Calculated properties

formula  case  functional  remark  result
amorphous SiO2 with 4.1 OH/nm²  reaction [CH3O3S]* + HfCp(NMe2)3 → NMe2* + [CH3O3S]Hf(C5H5)(NMe2)2 (HfCp(NMe2)3 = (cyclopentadienyl)tris(dimethylamido)hafnium) at a full inhibitor layer of methanesulfonic acid (bound by MeSO3H + OH* → CH3SO3* + H2O; 3.4 per nm²), less one molecule per cell,, cell footprint 1.45 nm², gas pressure set to 10 Pa  transition-state theory on ωB97M-V//r2SCAN+rVV10  not checked against measurements; one patch of a glass that a learned potential made; the slab has a lower form; with estimated vibrations  lg(r_net / s⁻¹) per site, competing pathways excluded, T = 150 °C -3.7; lg(r_net / s⁻¹) per site, competing pathways excluded, T = 250 °C -4.3; lg(r_net / s⁻¹) per site, competing pathways excluded, T = 350 °C -4.6
clean (0001) surface of ruthenium  reaction HfCl4 → HfCl3* + Cl* at a full inhibitor layer of iodoethane (bound by EtI → C2H4* + I* + ½ H2; 2.5 per nm²), cell footprint 1.57 nm², gas pressure set to 10 Pa  transition-state theory on optB88-vdW//r2SCAN+rVV10  not checked against measurements; an unconfirmed saddle; the inhibitors move aside, over an unknown barrier; the product can fall back, so it assumes a further step that takes 1 s; with estimated vibrations  lg(r_net / s⁻¹) per site, competing pathways excluded, T = 150 °C -8.1; lg(r_net / s⁻¹) per site, competing pathways excluded, T = 250 °C -9.1; lg(r_net / s⁻¹) per site, competing pathways excluded, T = 350 °C -9.7
a-Si3N4 with 4.3 NH2/nm² and 4.3 NH/nm²  reaction WF6 → WF5* + F* at a full inhibitor layer of acetylacetone (enol) (bound by Hacac + NH2* → C5H7O2* + NH3; 3.4 per nm²), less one molecule per cell,, cell footprint 1.16 nm², gas pressure set to 10 Pa  transition-state theory on optB88-vdW//r2SCAN+rVV10  not checked against measurements; a product has no bond to the surface, and might desorb; a surface atom is drawn up, over an unknown barrier; an unconfirmed saddle; its edge-sharing tetrahedra may be unusually reactive; one patch of a glass that a learned potential made; the slab has a lower form; with estimated vibrations  lg(r_net / s⁻¹) per site, competing pathways excluded, T = 250 °C -10.4; lg(r_net / s⁻¹) per site, competing pathways excluded, T = 400 °C -7.9; lg(r_net / s⁻¹) per site, competing pathways excluded, T = 550 °C -6.2